Crystal & Space group & Functional & Remark & As$_2$S$_3$–Bi$_2$S$_3$ mixing energy (Pnma endmembers as reference) [meV atom⁻¹] \\
\hline
BiAs$_3$S$_6$ & Pmc2$_1$ & vdW-DF-cx & doubtful: it includes the strain energy of another functional's geometry & 23.60 \\